According to ωB97M-V/SMD//B3LYP-D4, the second transition state in the aqueous cleavage of the Si-Si bond of SiH2-Si on an edge of a ten-atom cage cut from silicon and capped with H, as on a (100) face (a cluster model of silicon) by F⁻ with NH4⁺ (3 further explicit waters, etchant at 1 mol/L, its parts already together, associative path; at this point: Si-Si breaks) has a central Si atomic charge (IAO) of 0.92 e and an IAO atomic charge on the departing Si atom of -0.42 e. At the ωB97M-V/SMD//B3LYP-D4 level, the TS3 structure for aqueous OH⁻ cleavage of the Si-Si bond of the silicon cluster model SiF₃-SiH₂F (3 further explicit waters, etchant at 1 mol/L, associative path; at this point: 2 H transfers) shows a central Si atomic charge (IAO) of 2.09 e and an IAO atomic charge on the departing Si atom of 0.25 e. According to ωB97M-V/SMD//B3LYP-D4, the second intermediate in the aqueous cleavage of the Si-Si bond of Si(OH)2-Si on an edge of a ten-atom cage cut from silicon and capped with H, as on a (100) face (a cluster model of silicon) by F⁻ with NH4⁺ (3 further explicit waters, etchant at 1 mol/L, its parts already together, associative path; at this point: with the bond broken and a new group on the center) has a central Si atomic charge (IAO) of 1.58 e, an IAO atomic charge on the departing Si atom of -0.41 e and a Wiberg index of the Si–F bond just formed of 0.61. According to ωB97M-V/SMD//B3LYP-D4, the second intermediate in the aqueous cleavage of the Si-Ge bond of SiH(OH)₂-GeH₃ (a cluster model of SiGe) by OH⁻ with N(CH₃)₄⁺ (3 further explicit waters, etchant at 1 mol/L, its parts already together, associative path; at this point: with the bond broken and a new group on the center) has a central Si atomic charge (IAO) of 1.67 e and an IAO atomic charge on the departing Ge atom of -0.38 e. According to ωB97M-V/SMD//B3LYP-D4, intermediate 2 of the F⁻-induced Si-Si bond cleavage of SiH₂(SiH₃)-SiH₃, a cluster model of silicon, in water (6 further explicit waters, etchant at 1 mol/L, associative path; at this point: with the bond broken and a new group on the center) has a central Si atomic charge (IAO) of 0.89 e, an IAO atomic charge on the departing Si atom of -0.28 e and a Wiberg index of the Si–F bond just formed of 0.55. At the ωB97M-V/SMD//B3LYP-D4 level, the second intermediate in the aqueous cleavage of the Si-Si bond of SiH2-SiH2 in the ring SiH2(SiH2)4 (a cluster model of amorphous silicon) by OH⁻ (3 further explicit waters, etchant at 1 mol/L, associative path; at this point: with the bond broken and a new group on the center) shows a central Si atomic charge (IAO) of 0.87 e, an IAO atomic charge on the departing Si atom of -0.35 e and a Wiberg index of the Si–O bond just formed of 0.77.